Simulation summary

Q: What does DFT (r2SCAN) give for InP (space group F-43m) doped with 6.1×10²⁰ cm⁻³ Sb occupying 3.12% of the P sublattice (periodically repeated neutral dopants, r2SCAN+rVV10 lattice constants of the pristine host, site symmetry -43m) (remark: not checked against measurements)?
A: The mean nearest-neighbour distance of antimony is 2.737 Å, the displacement of the Sb atom from its ideal lattice site is 0.00 Å and the mean bond distance between the atom to be replaced and its first neighbours in the perfect host crystal is 2.549 Å.

Task: estimate the DFT (r2SCAN) result for Sb:MgZnO2 (Pmc2₁) at [Sb] = 6.6×10²⁰ cm⁻³, i.e. 3.12% of the Zn sites (ordered alloy, periodic array of neutral dopants, at the undoped r2SCAN lattice, site symmetry m) (remark: not checked against measurements; another form is close in energy, and other methods may prefer it).
Answer: mean nearest-neighbour distance of antimony 2.140 Å, shortest bond length around Sb 2.136 Å, length of the longest bond between antimony and its nearest neighbours 2.147 Å, displacement of the Sb atom from its ideal lattice site 0.07 Å, mean bond distance between the atom to be replaced and its first neighbours in the perfect host crystal 1.982 Å and mean stress-free linear lattice strain 0.355 %